DFT results

Q: What does optB86b-vdW give for the (101) surface of GaNi2Sc3 [P4/mmm, No. 123] (12.0 Å film)?
A: The electronic density of states near the Fermi level (within about 0.2 eV) is 0.666 states/eV per atom.

Task: estimate the PBEsol result for CaZn3Al [I4mm].
Answer: electronic density of states near the Fermi level (within about 0.2 eV) 0.416 states/eV per atom, isotropic shear modulus μ (Hill approximation) 33.80 GPa, Young's modulus (Voigt–Reuss–Hill average) 87.50 GPa, C11 108.8 GPa, C12 39.38 GPa and C13 59.82 GPa

Q: What does PBEsol give for the (10-10) surface of MgCu2 [P63/mmc] (12.8 Å film)?
A: The electronic density of states near the Fermi level (within about 0.2 eV) is 0.376 states/eV per atom.

Q: What does vdW-DF3-opt2 give for a slab model of the (100) surface of Mg2BaGe2 (about 9 Å thick)?
A: The electronic density of states near the Fermi level (within about 0.2 eV) is 0.307 states/eV per atom.